Computed values

According to PBE0, Si on Hf's site next to Ta on Hf's site in HfO2 (space group Pca21) (remark: some electrons of Si_Hf–Ta_Hf(-4) may be the host's own; the host may rearrange around Si_Hf–Ta_Hf(-4)) has a metastable ε(4-/5-) − Ev of 6.13 eV.
At the HSE06 level, a pair made of a Cl substitutional on O and a N substitutional on O in monoclinic zirconia (space group No. 14) shows a metastable ε(4+/3+) − Ev of 1.24 eV, a metastable Ec − ε(4+/3+) of 3.97 eV, a metastable ε(1+/0) − Ev of 1.53 eV and a metastable Ec − ε(1+/0) of 3.67 eV.